First-principles data

- gaseous SnMe3(NHtBu), name: (tert-butylamido)trimethyltin: G0W0@ωB97X-D3(BJ)//ωB97X-D3(BJ) (remark: not checked against measurements) BE of occupied level 2 (levels counted from the highest, degeneracies grouped) 10.2 eV, BE of occupied level 3 (levels counted from the highest, degeneracies grouped) 10.8 eV, BE of occupied level 4 (levels counted from the highest, degeneracies grouped) 11.9 eV, BE of occupied level 5 (levels counted from the highest, degeneracies grouped) 12.9 eV, BE of occupied level 6 (levels counted from the highest, degeneracies grouped) 13.0 eV, BE of occupied level 7 (levels counted from the highest, degeneracies grouped) 13.7 eV
- gaseous Zn(SMe)2, name: bis(methanethiolato)zinc: G0W0@ωB97X-D3(BJ)//ωB97X-D3(BJ) (remark: not checked against measurements) BE of occupied level 2 (levels counted from the highest, degeneracies grouped) 9.8 eV, BE of occupied level 3 (levels counted from the highest, degeneracies grouped) 11.0 eV, BE of occupied level 4 (levels counted from the highest, degeneracies grouped) 12.6 eV, BE of occupied level 5 (levels counted from the highest, degeneracies grouped) 12.8 eV, BE of occupied level 6 (levels counted from the highest, degeneracies grouped) 15.0 eV, BE of occupied level 7 (levels counted from the highest, degeneracies grouped) 15.1 eV
- gaseous Ga(OAc)3, name: tris(acetato)gallium: G0W0@ωB97X-D3(BJ)//ωB97X-D3(BJ) (remark: not checked against measurements) BE of occupied level 2 (levels counted from the highest, degeneracies grouped) 11.5 eV, BE of occupied level 3 (levels counted from the highest, degeneracies grouped) 11.7 eV, BE of occupied level 4 (levels counted from the highest, degeneracies grouped) 12.0 eV, BE of occupied level 5 (levels counted from the highest, degeneracies grouped) 14.1 eV, BE of occupied level 6 (levels counted from the highest, degeneracies grouped) 14.1 eV, BE of occupied level 7 (levels counted from the highest, degeneracies grouped) 14.2 eV
- gaseous Ga(vinyl), name: vinylgallium: G0W0@ωB97X-D3(BJ)//ωB97X-D3(BJ) (remark: not checked against measurements) BE of occupied level 2 (levels counted from the highest, degeneracies grouped) 10.2 eV, BE of occupied level 3 (levels counted from the highest, degeneracies grouped) 12.4 eV, BE of occupied level 4 (levels counted from the highest, degeneracies grouped) 13.9 eV, BE of occupied level 5 (levels counted from the highest, degeneracies grouped) 15.8 eV, BE of occupied level 6 (levels counted from the highest, degeneracies grouped) 18.6 eV, BE of occupied level 7 (levels counted from the highest, degeneracies grouped) 24.0 eV
- gaseous GaMe(OH)2, name: dihydroxo(methyl)gallium: G0W0@ωB97X-D3(BJ)//ωB97X-D3(BJ) (remark: not checked against measurements) BE of occupied level 2 (levels counted from the highest, degeneracies grouped) 11.3 eV, BE of occupied level 3 (levels counted from the highest, degeneracies grouped) 12.0 eV, BE of occupied level 4 (levels counted from the highest, degeneracies grouped) 12.0 eV, BE of occupied level 5 (levels counted from the highest, degeneracies grouped) 13.5 eV, BE of occupied level 6 (levels counted from the highest, degeneracies grouped) 14.6 eV, BE of occupied level 7 (levels counted from the highest, degeneracies grouped) 14.7 eV
- gaseous ZnCl2(C2H4), name: dichloro(ethylene)zinc: G0W0@ωB97X-D3(BJ)//ωB97X-D3(BJ) (remark: not checked against measurements) BE of occupied level 2 (levels counted from the highest, degeneracies grouped) 11.2 eV, BE of occupied level 3 (levels counted from the highest, degeneracies grouped) 11.6 eV, BE of occupied level 4 (levels counted from the highest, degeneracies grouped) 12.2 eV, BE of occupied level 5 (levels counted from the highest, degeneracies grouped) 12.3 eV, BE of occupied level 6 (levels counted from the highest, degeneracies grouped) 13.8 eV, BE of occupied level 7 (levels counted from the highest, degeneracies grouped) 14.5 eV
- gaseous InH3(NHMe2), name: (dimethylamine)trihydridoindium: G0W0@ωB97X-D3(BJ)//ωB97X-D3(BJ) (remark: not checked against measurements) BE of occupied level 2 (levels counted from the highest, degeneracies grouped) 10.7 eV, BE of occupied level 3 (levels counted from the highest, degeneracies grouped) 13.7 eV, BE of occupied level 4 (levels counted from the highest, degeneracies grouped) 14.1 eV, BE of occupied level 5 (levels counted from the highest, degeneracies grouped) 14.3 eV, BE of occupied level 6 (levels counted from the highest, degeneracies grouped) 14.9 eV, BE of occupied level 7 (levels counted from the highest, degeneracies grouped) 16.2 eV
- gaseous InHFCl, name: chlorofluorohydridoindium: G0W0@ωB97X-D3(BJ)//ωB97X-D3(BJ) (remark: not checked against measurements) BE of occupied level 2 (levels counted from the highest, degeneracies grouped) 12.0 eV, BE of occupied level 3 (levels counted from the highest, degeneracies grouped) 12.4 eV, BE of occupied level 4 (levels counted from the highest, degeneracies grouped) 13.5 eV, BE of occupied level 5 (levels counted from the highest, degeneracies grouped) 13.7 eV, BE of occupied level 6 (levels counted from the highest, degeneracies grouped) 13.9 eV, BE of occupied level 7 (levels counted from the highest, degeneracies grouped) 15.8 eV
- gaseous SnF2Cl2, name: dichlorodifluorotin: G0W0@ωB97X-D3(BJ)//ωB97X-D3(BJ) (remark: not checked against measurements) BE of occupied level 2 (levels counted from the highest, degeneracies grouped) 13.3 eV, BE of occupied level 3 (levels counted from the highest, degeneracies grouped) 14.2 eV, BE of occupied level 4 (levels counted from the highest, degeneracies grouped) 15.0 eV, BE of occupied level 5 (levels counted from the highest, degeneracies grouped) 15.2 eV, BE of occupied level 6 (levels counted from the highest, degeneracies grouped) 16.0 eV, BE of occupied level 7 (levels counted from the highest, degeneracies grouped) 16.3 eV
- gaseous GaMe2(OCH2CF3), name: dimethyl(2,2,2-trifluoroethoxo)gallium: G0W0@ωB97X-D3(BJ)//ωB97X-D3(BJ) (remark: not checked against measurements) BE of occupied level 2 (levels counted from the highest, degeneracies grouped) 10.8 eV, BE of occupied level 3 (levels counted from the highest, degeneracies grouped) 11.0 eV, BE of occupied level 4 (levels counted from the highest, degeneracies grouped) 13.1 eV, BE of occupied level 5 (levels counted from the highest, degeneracies grouped) 14.2 eV, BE of occupied level 6 (levels counted from the highest, degeneracies grouped) 14.3 eV, BE of occupied level 7 (levels counted from the highest, degeneracies grouped) 14.4 eV
- gaseous AlH3(PMe3), name: trihydrido(trimethylphosphine)aluminium: G0W0@ωB97X-D3(BJ)//ωB97X-D3(BJ) (remark: not checked against measurements) BE of occupied level 2 (levels counted from the highest, degeneracies grouped) 10.0 eV, BE of occupied level 3 (levels counted from the highest, degeneracies grouped) 12.8 eV, BE of occupied level 4 (levels counted from the highest, degeneracies grouped) 13.6 eV, BE of occupied level 5 (levels counted from the highest, degeneracies grouped) 14.6 eV, BE of occupied level 6 (levels counted from the highest, degeneracies grouped) 15.0 eV, BE of occupied level 7 (levels counted from the highest, degeneracies grouped) 15.7 eV
- gaseous GaCl3(OMe2), name: trichloro(dimethyl ether)gallium: G0W0@ωB97X-D3(BJ)//ωB97X-D3(BJ) (remark: not checked against measurements) BE of occupied level 2 (levels counted from the highest, degeneracies grouped) 11.6 eV, BE of occupied level 3 (levels counted from the highest, degeneracies grouped) 11.9 eV, BE of occupied level 4 (levels counted from the highest, degeneracies grouped) 12.5 eV, BE of occupied level 5 (levels counted from the highest, degeneracies grouped) 13.0 eV, BE of occupied level 6 (levels counted from the highest, degeneracies grouped) 13.1 eV, BE of occupied level 7 (levels counted from the highest, degeneracies grouped) 14.1 eV